Simulation summary

PBEsol gives cubic magnesium indate (No. 227) (fixed CdIn2O4 cell) (remark: without LO-TO splitting) a highest zone-center phonon frequency of 514 cm⁻¹.